- polar orthorhombic HfO$_{2}$ (space group 29) with cation-site La at 6.25% and compensating O vacancies on 1.56% of the O sublattice, (111) film, biaxial strain ε = -3%, one quasi-random cation arrangement in a Hf$_{30}$La$_{2}$O$_{63}$ cell: r²SCAN+rVV10 cell volume per cation 32.83 Å^3, avg. polar displacement of anions vs. ideal fluorite lattice sites 0.278 Å, average in-plane stress (positive = tensile, negative = compressive) -12.2 GPa
- α-quartz GeO$_{2}$, N$_\text{O}$, charge 0, spin 1/2, about C1 symmetry, nucleus: O with 2 Ge at 1.74 to 1.75 Å, 2.98 Å from the atom with the most spin: r²SCAN on HSE06 geometries (remark: in a test radical the isotropic part was over 25% off the all-electron value) isotropic ¹⁷O hyperfine constant A$_{iso}$ -0.86 MHz, b(¹⁷O) in A∥ = a + 2b -3.76 MHz